{"formula": "Ca₃Mg₂Au₃", "sg": "P3̄1m", "xc": "OFR2", "mean density of states in a window of roughly ±0.4 eV centred on EF [states/eV per atom]": 0.539}
{"formula": "Cs₂GeP₂", "sg": "Ibam", "xc": "AM05", "calculated maximum bandgap in the neighbourhood of the Fermi energy [eV]": 1.112, "calculated occupied-unoccupied gap [eV]": 1.112}
{"formula": "Y₅Si₃", "sg": "P6₃/mcm", "case": "copper incorporated on the silicon sublattice (Cu_Si), substituted fraction x = 1/12", "xc": "HSE06", "mean density of states in a window of roughly ±0.4 eV centred on EF [states/eV per atom]": 0.524}
{"formula": "Mg₃SSe₂", "sg": "Immm", "xc": "r²SCAN+D4", "V/N [A^3/atom]": 19.3}
{"formula": "NaSbSe₂", "sg": "C2/m", "xc": "r2SCAN", "median optical transition energy E_med [eV]": 3.412}
{"formula": "HfPdGa2", "sg": "Pnma", "case": "(100) surface, 6.5 Å film", "xc": "HSE12s+SOC", "electron work function [eV]": 4.35}
{"formula": "TaVRh₆", "sg": "P4/mmm", "case": "neutral interstitial hydrogen atom (Hᵢ), 32 atoms per supercell", "xc": "PBEsol", "mean density of states in a window of roughly ±0.4 eV centred on EF [states/eV per atom]": 0.617}
{"formula": "(100)-oriented BeZn₃S₄ surface", "sg": "I4̄2m", "case": "t_film = 10.5 Å", "xc": "HSE06", "γ_surf [J/m²]": 1.36}